First-principles data

## KTlIn$_2$I$_4$ (space group P2/m, no. 10)
r2SCAN+rVV10 results
energy above hull: 43 meV/atom
cohesive energy: 2.62 eV/atom
density: 4.86 g/cm³
formation energy with spin-orbit coupling: -0.789 eV/atom

## monoclinic Tl₃Pb₂UTe₆ (space group C2/m, no. 12)
r2SCAN+rVV10 results
calculated band gap: 0.65 eV

## LaMgAg$_2$Au$_4$ (space group R$\bar{3}$m, no. 166)
r2SCAN meta-GGA results
quadrupole coupling size (Mg): 0.893 MHz
highest NQR line (Mg): 0.268 MHz
field gradient Vzz (Ag): 5.50 ×10²¹ V/m²
field gradient's asymmetry (Ag): 0.00

## Ca4Pd3Ga (space group Pmm2)
r2SCAN meta-GGA results
mean Bader charge (Ca): 1.35 e
mean Bader charge (Pd): -1.49 e
mean Bader charge (Ga): -0.91 e

## monoclinic Tl₂UI₂Br₄ (space group C2/m, no. 12)
r2SCAN+U results
effective density of valence states at 300 K: 2.1e+20 per cm³
distance to the next valence band of its spin: 0.00 eV
distance to the valence top of the other spin: 0.42 eV

## Cs$_2$RbTaTe$_4$ (space group I$\bar{4}$2m, no. 121)
r2SCAN with spin–orbit coupling results
valence split off energy: 0.41 eV
valence spin splitting: 0.00 meV
valence spin splitting coefficient α: 0.06 eV Å
conduction spin splitting: 0.00 meV
conduction spin splitting coefficient α: 0.11 eV Å

## Cs$_2$SeBr$_6$ (space group Fm$\bar{3}$m, no. 225)
r2SCAN with spin–orbit coupling results
valence split off energy: 0.26 eV
valence spin splitting: 0.00 meV
valence spin splitting coefficient α: 0.00 eV Å
conduction spin splitting: 0.00 meV
conduction spin splitting coefficient α: 0.00 eV Å

## Pd2CuZn3 (space group P4/mmm)
r2SCAN meta-GGA results
remark: metallic, and in good metals electrons carry most of the heat
electronic thermal conductivity by Wiedemann Franz at 300 K: 120 W/(m K)
bulk over shear modulus: 3.19
longitudinal sound speed: 4.70 km/s
transverse sound speed: 2.21 km/s
mean sound speed: 2.49 km/s
Debye temperature: 311 K
minimum lattice thermal conductivity: 0.90 W/(m K)

## Mg$_6$Zn$_2$Al (space group Immm, no. 71)
r2SCAN meta-GGA results
absorption of a small sphere in water (400 to 700 nm): 6.2 μm²/μm³
absorption of a small sphere in water (700 to 1350 nm): 1.7 μm²/μm³

## Sc$_2$Se (space group P6$_3$/mmc, no. 194)
r2SCAN meta-GGA results
mean Bader charge (Sc): 0.74 e
mean Bader charge (Se): -1.48 e

## RbSr$_2$Cr$_2$F$_{11}$ (space group I4/mmm, no. 139)
r2SCAN+U results
formation energy: -3.52 eV per atom

## KMnPO$_4$ (space group P$\bar{1}$, no. 2)
r2SCAN+U results
bulk modulus: 33 GPa